(101) surface of α-cristobalite SiO<sub>2</sub> with 4.9 Q³ silanols per nm², reaction O-GeH3* + H2O → O-GeH2(OH)* + H2 (co-reactant's ligand exchange; following O-H* + Ge2H6 → O-GeH3* + GeH4; the grafted Ge is bonded to one O of the surface; GeH3 = germyl), cell area 1.63 nm² / HSE06-D3(BJ)//r2SCAN+rVV10 with a CCSD(T) cluster correction (remark: not checked against measurements) / E<sub>ads</sub> before reaction (negative = bound) -0.68 eV / energy of the separated products relative to the separated reactants -0.54 eV / reaction energy ΔE<sub>r</sub> before product desorption, referenced to the separated reactants -0.64 eV / desorption energy E<sub>des</sub> of the gaseous product 0.10 eV
Ge(110):H (1 H per top Ge), etch step (*Ge)(*GeH)2Ge• + CF4(g) → (*Ge)(*GeH)2GeF + CF3(g) (the dangling bond taking F from CF4), cell area 1.36 nm² / r2SCAN+rVV10 (remark: not checked against measurements) / E<sub>ads</sub> of the reactant (negative if bound) -0.13 eV / energy of the separated products relative to the separated reactants 0.64 eV / reaction energy before product desorption (relative to isolated reactants) 0.43 eV / desorption energy of the gas-phase product 0.20 eV